We ran RPBE on Ta_Mo in HfZrWMo3 (R3m, #160) (site fraction 1/12) and found that its N(E) within ~0.4 eV of E_F is 0.569 states/eV per atom.

We ran GGA-PBE on O_N (next to 3 Hf and 3 Zr) in Hf2Zr2CN3 (R-3m, #166) (x_O = 8.33%) and found that its N(E) within ~0.4 eV of E_F is 0.283 states/eV per atom.

We ran r2SCAN meta-GGA on AlAg (R-3m) and found that its N(E) within ~0.4 eV of E_F is 0.335 states/eV per atom.

We ran r2SCAN+SOC on Vac_Pt^{0} in Ti2PtNiSi2 (Pmn2_1, #31) (periodic cell with 24 atoms) and found that its N(E) within ~0.4 eV of E_F is 0.533 states/eV per atom.

We ran PW91 on Sb substituting for Si (next to 2 Ni, 4 Pt and 2 Si) in Pt3NiSi4 (Pm) (25% Sb) and found that its N(E) within ~0.4 eV of E_F is 0.318 states/eV per atom.

When LaPd2Sb2 (P4/nmm, #129) is calculated with GGA-PBEsol, the N(E) within ~0.4 eV of E_F is 0.394 states/eV per atom.

We ran GGA-PBEsol on La_Th in ThSbTe (P4/nmm, #129) (site fraction 1/8) and found that its N(E) within ~0.4 eV of E_F is 0.480 states/eV per atom.

We ran TPSS on Bi substituting for Co in NiCoO2 (R-3m) (1 in 7) and found that its N(E) within ~0.4 eV of E_F is 0.460 states/eV per atom, its spin polarisation in the vicinity of the Fermi level is -27.26 %, its M_tot per cell is 4.621 Bohr magnetons and its maximum local spin moment is 0.823 Bohr magnetons.

We ran revTPSS on rock-salt TaC (remark: doubtful) and found that its N(E) within ~0.4 eV of E_F is 0.298 states/eV per atom.

When HfZrCN (R3m, #160) is calculated with GGA-PBEsol, the N(E) within ~0.4 eV of E_F is 0.240 states/eV per atom.

We ran LDA (VWN) on Vac_Hf^{0} (next to 6 N) in Hf4CN3 (Pm-3m, #221) (periodic cell with 32 atoms) and found that its N(E) within ~0.4 eV of E_F is 0.226 states/eV per atom.

When GaAlNAs (P3m1, #156) is calculated with PBE+D3(BJ), the N(E) within ~0.4 eV of E_F is 0.144 states/eV per atom.

When Ti4BNS2 (P-3m1) is calculated with GGA-PBE, the N(E) within ~0.4 eV of E_F is 0.299 states/eV per atom.

We ran r2SCAN meta-GGA on TaTiW2 (P2/m, #10) and found that its N(E) within ~0.4 eV of E_F is 0.999 states/eV per atom.

We ran r2SCAN meta-GGA on Vac_Zr^{0} (next to 4 C and 2 N) in Zr4C3N (Pm-3m, #221) (periodic cell with 32 atoms) and found that its N(E) within ~0.4 eV of E_F is 0.183 states/eV per atom.

We ran BLYP on P_C in TiTaC2 (R-3m, #166) (site fraction 1/14) and found that its N(E) within ~0.4 eV of E_F is 0.314 states/eV per atom.